Simulation summary

Task: estimate the optB88-vdW on rev-vdW-DF2 geometries result for an ordered monolayer of the phosphonic acid C8H19O3P (R-PO(OH)2 → RPO3H* + ½ H2, R = octyl) on bare Pt(111) (4.28 molecules per nm², 2 per cell) (remark: this kind of calculation missed its lab check; such changes were mostly too negative; noisy by about 0.05 eV; includes a rearrangement of the surface).
Answer: ΔWF upon coating -2.20 eV

Q: What does PBEsol ΔSCF on r²SCAN+rVV10 geometries give for an N atom (in C6H14N; bonded to 2 C, and to Ti of the surface) of the adsorbed product of the step SiH3* → SiH2* + H* (earlier: SiH3(NiPr2) dissociates at its bond to NiPr2) on clean TiN(100) slab (at a coverage of 0.86/nm²) (remark: its lab check passed, but had no case like this; the product may have lower forms)?
A: The N 1s binding energy (referenced to the Fermi level, calibrated to one measured line) is 397.72 eV and the N 1s relative binding energy (substrate line set to zero) is 0.28 eV.

Q: What does r²SCAN+rVV10 give for the etch step (*Si)2(*SiH)Si(NH2) + HF(g) + HF(g) → (*Si)(*SiH)SiF(NH2) + *SiH + HF(g) (HF breaking the Si-Si back bond, with a second HF as the proton's relay) on (NH2 + H)/Si(100)-(2×1) (one pair on each dimer, every NH2 on the same side of the row) (computational cell spanning 1.18 nm² in the surface plane) (remark: this method missed its lab check on barriers; a higher saddle may lie on the way; a lower path may exist; the relay never takes the proton)?
A: The activation barrier relative to the adsorbed reactants is 2.10 eV, the saddle-point energy relative to the separated-reactant asymptote is 0.40 eV and the reverse activation energy from an intermediate is 1.60 eV.

Task: estimate the LAK on r²SCAN geometries result for a Zn atom (bonded to 3 O; to 4 O without the defect; 1.44 Å from the defect) at an O vacancy (charge 0; the missing O was bonded to 2 In and 2 Zn; nearest metals Zn at 1.4 Å, In at 1.8 Å, Zn at 1.9 Å, In at 2.5 Å and In at 3.5 Å) in In-Ga-Zn oxide (amorphous, 2:1:3 metal atomic ratio) (remark: such values missed their lab check; a learned potential made the glass).
Answer: ⁶⁷Zn NQCC (C_Q) -15.7 MHz